With r2SCAN with semicore states, we obtain for an In atom (bonded to 6 O at 2.04 to 2.39 Å) in amorphous In-Zn oxide (In:Zn = 5:1) (defect-free, quenched sample 5) (remark: such values missed their lab check, which had only other elements; a learned potential made the glass) an indium-115 quadrupolar coupling C_Q of -350 MHz.
With LAK on r2SCAN geometries, we obtain for an In atom (bonded to 6 O; 3.93 Å from the defect) at an O vacancy holding one H (charge -1; as H on metal; the missing O was bonded to 2 In, 1 Ga and 1 Zn; nearest metals In at 1.7 Å, Zn at 2.2 Å, Ga at 2.3 Å, In at 3.1 Å and Ga at 3.4 Å) in amorphous In-Ga-Zn oxide (In:Ga:Zn = 2:3:1) (remark: such values missed their lab check, which had only other elements; a learned potential made the glass; it may ionize in a larger cell; metals trap two of the electrons, and in HSE06 such forms are almost never as stable as charge +1) an indium-115 quadrupolar coupling C_Q of 167 MHz.
Calculations on an In atom (bonded to 5 O at 2.07 to 2.23 Å) in indium zinc oxide (amorphous, 2 In per 1 Zn) (defect-free, quenched sample 6) with r2SCAN with semicore states (remark: such values missed their lab check, which had only other elements; a learned potential made the glass) yield an indium-115 quadrupolar coupling C_Q of -218 MHz.
With DFT (r2SCAN), we obtain for an In atom (bonded to 5 O; to 6 O without the defect; 3.40 Å from the defect) at interstitial H (charge -1; as a hydroxyl; nearest metals Zn at 2.6 Å, In at 2.7 Å, Ga at 2.8 Å, In at 2.9 Å and In at 2.9 Å) in amorphous In-Ga-Zn-O (In:Ga:Zn = 5:1:6) (remark: such values missed their lab check, which had only other elements; a learned potential made the glass; it may ionize in a larger cell; metals trap two of the electrons, and in HSE06 such forms are almost never as stable as charge +1) an indium-115 quadrupolar coupling C_Q of 231 MHz and a quadrupolar asymmetry parameter ηQ of 0.62.
Calculations on an In atom (with a share of the trapped electrons; neighbours O at 2.08, 2.09, 2.15 and 2.47 Å; nearest metal In at 2.82 Å; 4.18 Å from the defect) at interstitial H (charge -1; as a hydroxyl; nearest metals In at 2.5 Å, In at 2.6 Å, In at 2.8 Å, In at 2.9 Å and In at 3.3 Å) in a-In2O3 with DFT (r2SCAN) (remark: such values missed their lab check, which had only other elements; a learned potential made the glass; it may ionize in a larger cell; metals trap two of the electrons, and in HSE06 such forms are almost never as stable as charge +1; the sign means little, as η is near 1) yield an indium-115 quadrupolar coupling C_Q of 178 MHz and a quadrupolar asymmetry parameter ηQ of 0.76.
With LAK on r2SCAN geometries, we obtain for an In atom (bonded to 6 O at 2.12 to 2.25 Å) (the higher in coupling of 2 such) in amorphous In-Ga-Zn-O (In:Ga:Zn = 3:1:1) (defect-free, quenched sample 7) (remark: such values missed their lab check, which had only other elements; a learned potential made the glass) an indium-115 quadrupolar coupling C_Q of 115 MHz.
Calculations on an In atom (bonded to 5 O; 3.88 Å from the defect) at an O vacancy with one H 2.8 Å away (charge -1; as H on metal; the missing O was bonded to 4 In; the metals nearest to the vacant site are In at 1.7 Å, In at 2.0 Å, In at 2.2 Å, In at 2.4 Å and Ga at 3.4 Å) in amorphous In-Ga-Zn-O (In:Ga:Zn = 3:2:1) with LAK on r2SCAN geometries (remark: such values missed their lab check, which had only other elements; a learned potential made the glass; it may ionize in a larger cell; metals trap two of the electrons, and in HSE06 such forms are almost never as stable as charge +1) yield an indium-115 quadrupolar coupling C_Q of 236 MHz.
Calculations on an In atom (bonded to 6 O at 2.11 to 2.41 Å) in amorphous In-Ga-Zn-O (In:Ga:Zn = 10:1:1) (defect-free, quenched sample 6) with LAK on r2SCAN geometries (remark: such values missed their lab check, which had only other elements; a learned potential made the glass) yield an indium-115 quadrupolar coupling C_Q of 333 MHz.
With LAK on r2SCAN geometries, we obtain for an In atom (bonded to 5 O; 3.73 Å from the defect) at an O vacancy holding one H (charge -1; as H on metal; the missing O was bonded to 2 In and 1 Ga; nearest metals Ga at 1.5 Å, In at 1.8 Å, In at 2.3 Å, Ga at 3.0 Å and Ga at 3.3 Å) in indium gallium oxide (amorphous, 1 In per 1 Ga) (remark: such values missed their lab check, which had only other elements; a learned potential made the glass; it may ionize in a larger cell; metals trap two of the electrons, and in HSE06 such forms are almost never as stable as charge +1) an indium-115 quadrupolar coupling C_Q of 230 MHz.
Calculations on an In atom (neighbours O at 2.10, 2.10, 2.11, 2.14 and 2.28 Å; nearest metal In at 3.11 Å; 2.84 Å from the defect) at an O vacancy (charge +2; the missing O was bonded to 2 In and 1 Zn; nearest metals Zn at 2.3 Å, In at 2.3 Å, In at 2.8 Å, In at 3.1 Å and In at 3.2 Å) in amorphous In-Ga-Zn-O (In:Ga:Zn = 2:1:3) with LAK on r2SCAN geometries (remark: such values missed their lab check, which had only other elements; a learned potential made the glass) yield an indium-115 quadrupolar coupling C_Q of 323 MHz and a quadrupolar asymmetry parameter ηQ of 0.32.
With HSE06 on r2SCAN geometries, we obtain for an In atom (bonded to 5 O; 3.92 Å from the defect) at an O vacancy holding one H (charge +1; as H on metal; the missing O was bonded to 1 In and 2 Ga; nearest metals Ga at 1.7 Å, Ga at 2.2 Å, In at 2.3 Å, In at 3.0 Å and Zn at 3.4 Å) in amorphous In-Ga-Zn-O (In:Ga:Zn = 2:1:1) (remark: such values missed their lab check, which had only other elements; a learned potential made the glass) an indium-115 quadrupolar coupling C_Q of -88 MHz.
Calculations on an In atom (bonded to 6 O; 3.56 Å from the defect) at an O vacancy with one H 3.6 Å away (charge -1; as H on metal; the missing O was bonded to 2 In and 2 Zn; the metals nearest to the vacant site are In at 1.8 Å, In at 2.1 Å, Zn at 2.3 Å, Zn at 2.4 Å and In at 3.5 Å) in amorphous In-Ga-Zn-O (In:Ga:Zn = 1:1:4) with DFT (r2SCAN) (remark: such values missed their lab check, which had only other elements; a learned potential made the glass; it may ionize in a larger cell; metals trap two of the electrons, and in HSE06 such forms are almost never as stable as charge +1) yield an indium-115 quadrupolar coupling C_Q of 190 MHz and a quadrupolar asymmetry parameter ηQ of 0.66.
Calculations on an In atom (bonded to 5 O at 2.03 to 2.17 Å) in indium gallium oxide (amorphous, 2 In per 1 Ga) (defect-free, quenched sample 7) with r2SCAN with semicore states (remark: such values missed their lab check, which had only other elements; a learned potential made the glass) yield an indium-115 quadrupolar coupling C_Q of -248 MHz.
With DFT (r2SCAN), we obtain for an In atom (neighbours O at 2.02, 2.28, 2.31, 2.35 and 2.55 Å; H at 1.72 Å; nearest metal In at 3.27 Å; 1.72 Å from the defect) at an O vacancy holding one H (charge -1; as H on metal; the missing O was bonded to 3 In and 1 Ga; nearest metals Ga at 1.7 Å, In at 1.9 Å, In at 2.4 Å, In at 2.5 Å and In at 3.6 Å) in indium gallium oxide (amorphous, 3 In per 1 Ga) (remark: such values missed their lab check, which had only other elements; a learned potential made the glass; it may ionize in a larger cell; metals trap two of the electrons, and in HSE06 such forms are almost never as stable as charge +1) an indium-115 quadrupolar coupling C_Q of -600 MHz and a quadrupolar asymmetry parameter ηQ of 0.25.
Calculations on an In atom (bonded to 5 O; 3.13 Å from the defect) at an O vacancy (charge +2; the missing O was bonded to 3 Ga; nearest metals Ga at 1.8 Å, Ga at 2.1 Å, Ga at 2.8 Å, In at 3.1 Å and Ga at 3.5 Å) in indium gallium oxide (amorphous, 1 In per 2 Ga) with HSE06 on r2SCAN geometries (remark: such values missed their lab check, which had only other elements; a learned potential made the glass) yield an indium-115 quadrupolar coupling C_Q of 359 MHz.
Calculations on an In atom (bonded to 5 O; 3.70 Å from the defect) at interstitial H (charge +1; as a hydroxyl; nearest metals Zn at 2.4 Å, Zn at 2.4 Å, Zn at 2.5 Å, Zn at 2.6 Å and In at 2.8 Å) in indium zinc oxide (amorphous, 1 In per 2 Zn) with LAK on r2SCAN geometries (remark: such values missed their lab check, which had only other elements; a learned potential made the glass) yield an indium-115 quadrupolar coupling C_Q of -201 MHz.